DFT results

rev-vdW-DF2 gives decomposition of adsorbed SiF2CH3 to adsorbed CH3 and adsorbed SiF2 on the W(110) surface a C-Si bond length in the transition state (breaking bond) of 2.32 Å, a rigid-slab imaginary frequency at the first-order saddle point, given as a positive number of 124 cm^-1, a net atomic Bader charges summed over the adsorbate in the transition state of -0.67 e and a ZPE correction to E_a,fwd of -0.06 eV.
r2SCAN meta-GGA gives the Σ13 (31-40)[0001] symmetric tilt grain boundary in hcp Os (remark: this method missed its lab check) a grain boundary energy of 2.424 J/m^2 and an excess volume per unit area of 0.35 Å.
r2SCAN meta-GGA predicts that a substitutional Zn dopant in Al (aluminum) (space group Fm-3m) (remark: the same calculation in PBEsol missed its lab check) has a defect relaxation volume of -1.2 Å3, a dE_f/dε for biaxial strain in the (111) plane, tension positive of 8 meV/% and a strain coefficient of the formation energy for uniaxial stress along [100], tension positive of 2 meV/%.
PBEsol ΔSCF on r2SCAN+rVV10 geometries predicts that an O atom (in HO2; bonded to O, and to Zn of the surface; accepting an H bond from O) of reacted H2O2 (split into HO2 (on Zn) and H (on O)) on bare amorphous InGaZnO4 (coverage 0.86 per nm²) (remark: its lab check passed, but had no case like this; one small patch, and a learned potential made the glass; other products may be lower; less sure, as electrons probably drifted into a level that the hole pulls down) has an O 1s binding energy (referenced to the vacuum level of the adsorbate-free surface, calibrated to one measured line) of 538.18 eV and a XPS chemical shift of O 1s from the substrate component of 2.09 eV.